As dangling bond (backed by one As, one Ga and one In) with added Cl near the interface of Al2O3 on As-terminated In0.5Ga0.5As(001), In0.5Ga0.5As side of interface 2 with Al2O3 (lower In0.5Ga0.5As(001) face, As-terminated), distance 1.3 Å by r²SCAN (remark: one site in one model; one charge is only metastable; a lower structure may be missing; the passivant also bonds to other atoms; a nearby site is lower; a lower state of another sort isn't counted; the carrier is trapped on other atoms nearby; the same calculation in HSE06 missed its lab check) => (+1/0) charge transition level above the VBM of In0.5Ga0.5As -0.11 eV
P vacancy near the pseudomorphic In0.5Ga0.5As/InP(001) interface, 2.3 angstroms inside the InP from interface 1 by HISS (remark: one site in one model; the same calculation in HSE06 missed its lab check) => (+1/-1) charge transition level above the VBM of In0.5Ga0.5As 0.82 eV